Computed values

With r²SCAN, we obtain for Bi3Th4PaO15 [R3m] a V/N of 15 Å3/atom.